First-principles data

With r2SCAN+U shifted to the HSE06 gap, we obtain for Ba₃CrZr₂O₉ (C2/m) a long-wavelength refractive index of 2.14, an ion-clamped dielectric constant of 4.60, a RI at 589 nm of 2.23, a Δn(λ → ∞) of 0.091, a birefringence at 589 nm of 0.144 and a direct absorption onset at α = 1 μm⁻¹ of 2.77 eV. With r2SCAN shifted to the HSE06 gap, we obtain for AuScO₃ (Cmmm) a long-wavelength refractive index of 2.35, an ion-clamped dielectric constant of 5.50, a RI at 589 nm of 2.55, a Δn(λ → ∞) of 0.360, a birefringence at 589 nm of 0.570 and a direct absorption onset at α = 1 μm⁻¹ of 2.44 eV. With r2SCAN+U shifted to the HSE06 gap, we obtain for Rb2CoF4 (I4/mmm) a long-wavelength refractive index of 1.49, an ion-clamped dielectric constant of 2.21, a RI at 589 nm of 1.50, a Δn(λ → ∞) of 0.002, a birefringence at 589 nm of 0.002 and a ν_d of 83. Calculations on SnGe₂O₄ (P4₂/mbc) with r2SCAN shifted to the HSE06 gap yield a long-wavelength refractive index of 2.10, an ion-clamped dielectric constant of 4.40, a RI at 589 nm of 2.19, a Δn(λ → ∞) of 0.061, a birefringence at 589 nm of 0.052 and a direct absorption onset at α = 1 μm⁻¹ of 2.71 eV. With r2SCAN+rVV10 shifted to the HSE06 gap, we obtain for C₅H₈N₂O₅ (P1̄) a long-wavelength refractive index of 1.62, an ion-clamped dielectric constant of 2.62, a RI at 589 nm of 1.63, a Δn(λ → ∞) of 0.183, a birefringence at 589 nm of 0.191 and a ν_d of 57. With r2SCAN+rVV10 shifted to the HSE06 gap, we obtain for C₄H₁₂ORe (C2/c) a long-wavelength refractive index of 1.77, an ion-clamped dielectric constant of 3.14, a RI at 589 nm of 1.81, a Δn(λ → ∞) of 0.045, a birefringence at 589 nm of 0.044 and a ν_d of 30. With r2SCAN+rVV10 shifted to the HSE06 gap, we obtain for C₁₂H₁₆Cl₄N₂O₆Pd (P1̄) a long-wavelength refractive index of 1.79, an ion-clamped dielectric constant of 3.19, a RI at 589 nm of 1.84, a Δn(λ → ∞) of 0.313, a birefringence at 589 nm of 0.344 and a ν_d of 16. With r2SCAN+rVV10 shifted to the HSE06 gap, we obtain for Mg(SCN)₂·4H₂O (P2₁/c) a long-wavelength refractive index of 1.68, an ion-clamped dielectric constant of 2.81, a RI at 589 nm of 1.71, a Δn(λ → ∞) of 0.276, a birefringence at 589 nm of 0.304 and a ν_d of 30. With r2SCAN shifted to the HSE06 gap + spin-orbit coupling, we obtain for Cu2SnTe2 (C2/c) a long-wavelength refractive index of 4.82, an ion-clamped dielectric constant of 23.2, a RI at 589 nm of 3.84, a Δn(λ → ∞) of 2.024, a birefringence at 589 nm of 1.904 and a direct absorption onset at α = 1 μm⁻¹ of 0.53 eV. Calculations on YAgOS (R-3m) with r2SCAN shifted to the HSE06 gap yield a long-wavelength refractive index of 2.38, an ion-clamped dielectric constant of 5.65, a RI at 589 nm of 2.52, a Δn(λ → ∞) of 0.163, a birefringence at 589 nm of 0.237 and a direct absorption onset at α = 1 μm⁻¹ of 2.35 eV. With r2SCAN shifted to the HSE06 gap, we obtain for Ra₂CmRuO₆ (Fm3̄m) a long-wavelength refractive index of 2.51, an ion-clamped dielectric constant of 6.30, a RI at 589 nm of 2.65, a direct absorption onset at α = 1 μm⁻¹ of 1.79 eV, a calculated excess of the optical onset over the energy gap of 0.19 eV and a direct absorption onset at α = 10 μm⁻¹ of 1.87 eV. Calculations on Mg(BH₄)₂ (F222) with r2SCAN shifted to the HSE06 gap yield a long-wavelength refractive index of 1.37, an ion-clamped dielectric constant of 1.87, a RI at 589 nm of 1.38, a Δn(λ → ∞) of 0.007, a birefringence at 589 nm of 0.007 and a ν_d of 45. With r2SCAN+rVV10 shifted to the HSE06 gap, we obtain for Tl₂Se₃ (C2/c) a long-wavelength refractive index of 3.66, an ion-clamped dielectric constant of 13.4, a RI at 589 nm of 5.15, a Δn(λ → ∞) of 0.840, a birefringence at 589 nm of 2.797 and a direct absorption onset at α = 1 μm⁻¹ of 1.40 eV. With r2SCAN+rVV10 shifted to the HSE06 gap, we obtain for InTeI (P21/c) a long-wavelength refractive index of 2.55, an ion-clamped dielectric constant of 6.50, a RI at 589 nm of 2.85, a Δn(λ → ∞) of 0.166, a birefringence at 589 nm of 0.250 and a direct absorption onset at α = 1 μm⁻¹ of 2.54 eV. Calculations on BaLuIO6 (P312) with r2SCAN shifted to the HSE06 gap yield a long-wavelength refractive index of 1.78, an ion-clamped dielectric constant of 3.19, a RI at 589 nm of 1.81, a Δn(λ → ∞) of 0.051, a birefringence at 589 nm of 0.056 and a ν_d of 43. With r2SCAN+rVV10 shifted to the HSE06 gap, we obtain for C6H14N4S2 (P-1) a long-wavelength refractive index of 1.72, an ion-clamped dielectric constant of 2.95, a RI at 589 nm of 1.75, a Δn(λ → ∞) of 0.205, a birefringence at 589 nm of 0.229 and a ν_d of 31.